{"compound": "reconstructed bare β-Si3N4(0001)", "system": "one impact of a neutral 15 eV Ar atom, incident along the normal, on a line that passes 1.78 Å from N 0.8 Å below the top and 0.46 Å from Si 1.9 Å below the top, slab at 0 K, depths below the host's highest atom, negative above it", "method": "r2SCAN molecular dynamics", "remark": "one trajectory, not a mean", "gain in potential energy (at 1.3 fs) [eV]": -0.03, "gain in potential energy (at 8.9 fs) [eV]": 0.10, "gain in potential energy (at 16.7 fs) [eV]": 0.94, "gain in potential energy (at 24.9 fs) [eV]": 3.66, "gain in potential energy (at 35.3 fs) [eV]": 9.31, "gain in potential energy (at 37.8 fs) [eV]": 9.62}
{"compound": "bare p(2×2)-reconstructed Si0.5Ge0.5(100) surface with buckled dimers", "system": "one impact of a neutral 5 eV H atom, incident along the normal, on a line that passes 0.80 Å from Ge at the top and 1.81 Å from Ge 1.5 Å below the top, slab at 0 K, depths below the host's highest atom, negative above it", "method": "r2SCAN molecular dynamics", "remark": "one trajectory, not a mean", "gain in potential energy (at 10.4 fs) [eV]": -1.27, "gain in potential energy (at 12.3 fs) [eV]": -0.43, "gain in potential energy (at 18.4 fs) [eV]": -0.96, "gain in potential energy (at 23.8 fs) [eV]": -1.31, "gain in potential energy (at 31.4 fs) [eV]": -1.00, "gain in potential energy (at 37.5 fs) [eV]": 0.04}
{"compound": "9.7 nm⁻² geminal-silanol α-quartz SiO2(0001) modified by 4.2 nm⁻² HCl", "system": "recoil ejection of Cl from the surface, kick along the outward normal to the Cl atom, which has no covalent bonds to the surface and lies 1.03 Å below the highest atom, 1.44 nm² cell at 0 K, one trajectory after a recoil of 2.07 eV", "method": "r2SCAN molecular dynamics", "remark": "may be off, as the trajectory didn't conserve energy well", "gain in potential energy (at 155.8 fs) [eV]": 1.13, "gain in potential energy (at 193.09 fs) [eV]": 1.15, "gain in potential energy (at 243.39 fs) [eV]": 1.27, "gain in potential energy (at 294.81 fs) [eV]": 1.30, "gain in potential energy (at 342.34 fs) [eV]": 1.34, "gain in potential energy (at 394.16 fs) [eV]": 1.42}
{"compound": "reconstructed bare m-HfO2 (001) doped with S on O sites (8.5 nm⁻²)", "system": "recoil ejection of Hf from the surface, kick along the outward normal to the Hf atom, which has 2 Hf-O and 4 Hf-S bonds to the surface and lies 1.38 Å below the highest atom, 1.06 nm² cell at 0 K, one trajectory after a recoil of 14.1 eV", "method": "r2SCAN molecular dynamics", "remark": "may be off, as the trajectory didn't conserve energy well", "gain in potential energy (at 14.71 fs) [eV]": 1.78, "gain in potential energy (at 27.79 fs) [eV]": 2.73, "gain in potential energy (at 45.26 fs) [eV]": 3.88, "gain in potential energy (at 63.25 fs) [eV]": 5.56, "gain in potential energy (at 81.25 fs) [eV]": 6.54, "gain in potential energy (at 102.25 fs) [eV]": 7.58}
{"compound": "clean (111)-oriented copper surface", "system": "one impact of a neutral 75 eV Ar atom, incident along the normal, aimed at a point 0.1 Å from the middle of the widest gap between the top atoms, on a line that passes 1.36 Å from Cu at the top and 1.47 Å from Cu at the top, slab at 0 K, depths below the host's highest atom, negative above it", "method": "r2SCAN molecular dynamics", "remark": "one trajectory, not a mean", "gain in potential energy (at 345.6 fs) [eV]": 20.19, "gain in potential energy (at 387.5 fs) [eV]": 18.58}